We ran LDA on As2SeSBr2 in Pm and found that its ΔE_mix vs. P21/m AsSBr and P21/m AsSeBr is 2.009 meV per atom.